Computed values

cubic Laves phase SrPd2 (space group Fd-3m) was studied in DFT-PBEsol, where its density of states within about 0.2 eV of the Fermi energy equals 0.482 states/eV per atom.